First-principles data

Q: What does r²SCAN+rVV10 give for the reaction SiMe(NMe2)3 → SiMe(NMe2)2* + NMe2* (SiMe(NMe2)3 = tris(dimethylamino)(methyl)silane) on bare W(110) (1.13 nm² cell)?
A: The Bader partial charge on the reacting W atom in the transition-state structure is 0.25 e, the Bader partial charge on the reacting Si atom in the transition-state structure is 2.27 e and the Bader partial charge on the reacting N atom in the transition-state structure is -1.31 e.